Simulation summary

r2SCAN meta-GGA predicts that an O atom (bonded to 2 In and 2 Zn; 3.55 Å from the defect) at an O vacancy (charge +2; the missing O was bonded to 1 In, 1 Ga and 1 Zn; nearest metals Zn at 2.3 Å, In at 3.3 Å, Ga at 3.3 Å and In at 3.6 Å) in low-density a-InGaZnO<sub>4</sub> (ρ = 4.75 g/cm³) (remark: such values missed their lab check; a learned potential made the glass) has a C_Q(¹⁷O) of -1.38 MHz and a quadrupolar asymmetry parameter η<sub>Q</sub> of 0.64.

HSE06 on r2SCAN geometries predicts that an O atom (neighbours Ga at 1.87 Å (which has 3 O), Zn at 2.01 Å (4 O), In at 2.22 Å (5 O), Ga at 2.23 Å (5 O); 2.87 Å from the defect) at an O vacancy (charge +1; the missing O was bonded to 2 Ga and 1 Zn; nearest metals Ga at 1.7 Å, Zn at 2.0 Å, Ga at 2.3 Å, Zn at 3.0 Å and In at 3.1 Å) in amorphous phase of In-Ga-Zn-O with 2:1:2 cation stoichiometry (remark: a learned potential made the glass; it may ionize in a larger cell; this form is never the stable one in HSE06) has a local s spin magnetization inside the PAW sphere of 0.009 electrons and a spin-up minus spin-down p occupancy of the atom's PAW sphere of 0.043 electrons.

HSE06 on r2SCAN geometries predicts that an O atom (of a hydroxyl; neighbours Zn at 2.11 Å (which has 4 O), In at 2.22 Å (4 O), In at 2.26 Å (7 O); H at 0.967 Å; 0.97 Å from the defect) at interstitial H (charge -1; as a hydroxyl; nearest metals Ga at 2.4 Å, In at 2.5 Å, In at 2.6 Å, Zn at 2.7 Å and In at 3.0 Å) in amorphous In-Ga-Zn oxide (In:Ga:Zn = 2:1:1) (remark: such values missed their lab check; a learned potential made the glass; it may ionize in a larger cell; metals trap two of the electrons, and in HSE06 such forms are almost never as stable as charge +1) has a C_Q(¹⁷O) of -5.60 MHz and a quadrupolar asymmetry parameter η<sub>Q</sub> of 0.65.

r2SCAN+SOC predicts that tetragonal niobium copper silicide Nb<sub>4</sub>CuSi (P4/mcc, No. 124) (at the r2SCAN equilibrium geometry) has a Sharvin conductance per unit area through the (001) plane of 0.663 ×10¹⁵ S/m², a Sharvin conductance per unit area through the (100) plane of 0.402 ×10¹⁵ S/m², a Sharvin conductance per unit area through the (110) plane of 0.417 ×10¹⁵ S/m², a Sharvin conductance per unit area through the (101) plane of 0.604 ×10¹⁵ S/m² and a Sharvin conductance per unit area through the (111) plane of 0.572 ×10¹⁵ S/m².

PBEsol on rescaled r2SCAN geometries (VASP) predicts that the B_Si substitutional defect at a (0001) double Shockley SF (DSSF) with (6,2) stacking in hexagonal silicon carbide (P6<sub>3</sub>mc, No. 186) (4H, Zhdanov symbol read toward the Si-face, q = -1, referenced to its hexagonal site in bulk on the low-energy side of the polar stacking fault) (remark: not checked against measurements; uncertain by about 0.01 eV from the potential step across the fault) has a site energy at 0.9 Å from the fault center toward the anion face (cubic stacking) of 0.182 eV, a site energy at 1.6 Å from the fault center toward the cation face (cubic stacking) of 0.120 eV and a site energy at 4.1 Å from the fault center toward the cation face (cubic stacking) of 0.057 eV.

r2SCAN ΔSCF predicts that a Zn atom (neighbours O at 1.94, 1.98 and 2.01 Å; H at 1.62 Å; nearest metal Zn at 2.88 Å; 1.62 Å from the defect) at an O vacancy holding one H (charge -1; as H on metal; the missing O was bonded to 1 In and 3 Zn; nearest metals Zn at 1.6 Å, Zn at 1.8 Å, In at 2.0 Å, Zn at 2.1 Å and Zn at 3.5 Å) in amorphous In-Ga-Zn oxide (In:Ga:Zn = 1:1:4) (remark: not checked against measurements; a learned potential made the glass; it may ionize in a larger cell; metals trap two of the electrons, and in HSE06 such forms are almost never as stable as charge +1; without the cell's charged background, about 0.2 eV higher per unit of positive charge) has an E<sub>B</sub>(Zn 2p) − ⟨E<sub>B</sub>(Zn 2p, defect-free film)⟩ of 0.00 eV.

r2SCAN meta-GGA predicts that interstitial Cl in TaN (P-62m) (another low site, Cl takes a site of N and pushes that atom out, Cl next to 5 Ta and 6 N, host N displaced off the lattice sites, 0.16 Å from the nearest ideal N site) has a q<sub>Bader</sub>(Cl) of -0.90 e and a QTAIM atomic basin volume of Cl of 13.6 Å^3.

r2SCAN on r2SCAN+rVV10 geometries gives an unsupported w-ZnO(10-10) film (P6_3mc, 4 cation layers) (nothing adsorbed on either face) (remark: not checked against measurements) a surface formation energy (mean of both faces) of 1.12 J/m2, an energy relative to bulk wurtzite (P63mc) of 292.5 meV per cation and a magnitude of the vacuum-level step across the film of 0.01 eV.